Computed values

According to RPBE on r²SCAN geometries, P on Ta's site in amorphous Ta4N (mean over sites) (remark: not checked against measurements; a learned potential made the glass; some hops don't start from their lowest state; some hops end in hardly any well; sites were chosen for an easy hop of the host's atom) has a hopping barrier to a neighbouring vacant Ta site of 1.69 eV.